Q: What does revPBE give for B1 O2 Rb1 [#167]?
A: The formation energy from the elements is -2.17 eV atom⁻¹.
In experiments on B1 O2 Rb1 (R-3c), the formation enthalpy is -971 kJ/mol (298 K).